beta-Si3N4 (space group No. 176), iridium substitutional on silicon, charge -1, spin 1, about Cs symmetry, nucleus: Si with 4 N at 1.66 to 1.73 Å, 3.17 Å from the atom with the most spin by PBEsol on HSE06 geometries (remark: the ground state is unsure; the isotropic part lacks core polarization) => isotropic hyperfine constant a(²⁹Si) -3.41 MHz, axial component b of the ²⁹Si hyperfine tensor (A∥ = a + 2b) 0.72 MHz
hydroxylated α-cristobalite SiO2(101) (single silanols, 4.9 OH/nm²), band of the Si-O stretch of OH bonded to Al and Si (one mode per cell) at the reacting site after the step O-SiMe3* + Al2Me6 → O-Al2Me5* + SiMe4 (earlier: SiMe3(NMe2) binds at O-H and loses NMe2 as HNMe2), lateral cell size 1.6 nm² by r2SCAN+rVV10 (remark: such values missed their lab check in r2SCAN+rVV10; the product may have lower forms) => harmonic frequency ω 827 1/cm